First-principles data

* TaMoSn2S8 (space group Pmm2), +1% biaxial strain in the (010) plane: r2SCAN+D3(BJ) average volume per atom 21.5 Å³ per atom